First-principles data

With LDA, we obtain for tetragonal sodium zinc arsenate in I-4 a formation enthalpy of -1.78 eV/atom. Calculations on hexagonal Ti2AgNiAl2 in P-6m2 with OFR2 yield a cell volume per atom of 14.9 Å^3/atom. Calculations on rhombohedral Sr2CdCu in R3m with MACE-MPA-0 (machine-learned potential) yield a B0 of 19 GPa. Calculations on monoclinic VMoS4 in Pm with SCAN+rVV10 yield a formation enthalpy of -1.02 eV/atom. With PBEsol, we obtain for orthorhombic MgGeZn2SO3 in Pmm2 (remark: doubtful) a conduction-band effective mass of 0.76 m0. Calculations on orthorhombic Pd4SiGe3 in Pmm2 with r2SCAN yield a density of 7.006 g/cm^3, a mean NN distance of 2.443 Å, a length of lattice vector a of 2.848 Å, a b lattice parameter of 3.898 Å, a unit-cell edge length c of 14.34 Å and a ⟨dNN⟩ (Pd site, 4-fold coordination) of 2.541 Å. Calculations on cubic LuNi4Al in F-43m with HSE12s yield a lowest zone-center optical phonon frequency (negative if imaginary) of 106.2 cm⁻¹. Calculations on orthorhombic Ta5Al in Cmmm with r2SCAN yield a cell volume per atom of 17.6 Å^3/atom.